Within GGA-PBEsol, GaTaCGe (space group P3m1) (fixed GaVCGe cell) is found to have a DOS near EF (about ±0.2 eV) of 0.420 states/eV per atom. Sr2HfZrO6 (space group I4/m) was studied in GGA-PBE, where its cell volume per atom equals 14.1 Å³ per atom. A sheet of MoSnSe₄ was studied in WC, where its E_vac − EF equals 5.23 eV. Within GGA-PBE, RbAgI₂ (space group P3̄m1) is found to have a volumetric mass density of 4.790 g/cm³, an average nearest-neighbor distance of 3.278 Å, a length of lattice vector a of 4.682 Å, a c of 8.166 Å and an average nearest-neighbor distance at the 3-coordinate I site of 3.151 Å.